{"formula": "scandium copper selenide Sc7Cu2Se2", "sg": "No. 44", "xc": "DFT (r2SCAN)", "Vzz(Cu) [×10²¹ V/m²]": 3.26, "EFG asymmetry (Cu)": 0.91, "magnitude of the Cu quadrupole coupling constant [MHz]": 17.4, "highest-frequency Cu NQR line [MHz]": 9.82}
{"formula": "ScB2C", "sg": "No. 55", "xc": "DFT (r2SCAN)", "Vzz(Sc) [×10²¹ V/m²]": -2.12, "EFG asymmetry (Sc)": 0.16, "magnitude of the Sc quadrupole coupling constant [MHz]": 11.3, "highest-frequency Sc NQR line [MHz]": 2.41, "Vzz(C) [×10²¹ V/m²]": 1.08, "EFG asymmetry (C)": 0.21}
{"formula": "intermetallic Ca3Cu2Zn2Bi4", "sg": "No. 164", "xc": "r2SCAN+rVV10", "Vzz(Cu) [×10²¹ V/m²]": 5.26, "EFG asymmetry (Cu)": 0.00, "magnitude of the Cu quadrupole coupling constant [MHz]": 28.0, "highest-frequency Cu NQR line [MHz]": 14.0, "Vzz(Zn) [×10²¹ V/m²]": 0.22, "EFG asymmetry (Zn)": 0.00}
{"formula": "Cu3Sn4O12", "sg": "Im-3", "xc": "DFT (r2SCAN)", "Vzz(Cu) [×10²¹ V/m²]": -11.8, "EFG asymmetry (Cu)": 0.04, "magnitude of the Cu quadrupole coupling constant [MHz]": 62.5, "highest-frequency Cu NQR line [MHz]": 31.3, "Vzz(Sn) [×10²¹ V/m²]": 2.56, "EFG asymmetry (Sn)": 0.00}
{"formula": "sodium calcium sulfate", "sg": "No. 15", "xc": "DFT (r2SCAN)", "Vzz(Na) [×10²¹ V/m²]": 0.62, "EFG asymmetry (Na)": 0.93, "magnitude of the Na quadrupole coupling constant [MHz]": 1.55, "highest-frequency Na NQR line [MHz]": 0.879, "Vzz(Ca) [×10²¹ V/m²]": 2.20, "EFG asymmetry (Ca)": 0.49}
{"formula": "ReGa3", "sg": "P42/mnm", "xc": "DFT (r2SCAN)", "Vzz(Re) [×10²¹ V/m²]": -13.1, "EFG asymmetry (Re)": 0.31, "magnitude of the Re quadrupole coupling constant [MHz]": 615, "highest-frequency Re NQR line [MHz]": 181}
{"formula": "intermetallic Tb2FeGa8", "sg": "No. 123", "xc": "DFT (r2SCAN)", "Vzz(Fe) [×10²¹ V/m²]": 0.80, "EFG asymmetry (Fe)": 0.00}
{"formula": "strontium zinc germanide SrZn2Ge2", "sg": "No. 129", "xc": "DFT (r2SCAN)", "Vzz(Sr) [×10²¹ V/m²]": 2.05, "EFG asymmetry (Sr)": 0.00, "magnitude of the Sr quadrupole coupling constant [MHz]": 15.1, "highest-frequency Sr NQR line [MHz]": 2.52}